{"compound": "calcite-type GaBO3", "space_group": "R-3c", "method": "r²SCAN with the gap of HSE06, with independent particles", "highest principal long-wave refractive index": 1.82, "energy of the single oscillator that stands for its dispersion [eV]": 12.9}
{"compound": "Mg15Ni14O32", "space_group": "R32, No. 155", "method": "r²SCAN+U", "shear modulus [GPa]": 105, "Young's modulus [GPa]": 261}
{"compound": "CaBeP2", "space_group": "Pnma, No. 62", "method": "r2SCAN", "magnetic moment [μB/atom]": 0.00}
{"compound": "LaSn6Ru3IrTe6", "space_group": "R-3, No. 148", "method": "PBEsol", "density [g/cm³]": 8.61, "energy above competing phases [meV/atom]": 42}